Computed values

crystal	symmetry	theory	calculated smallest direct gap [eV]	experiment
BaSe	P63mc	DD-RSH-CAM	3.820	BaSe (phase not stated): smallest direct gap 3.66 eV (2 K, at X)
ordered Ca<sub>0.2</sub>Sr<sub>0.8</sub>O	No. 12	HSE06	4.992	-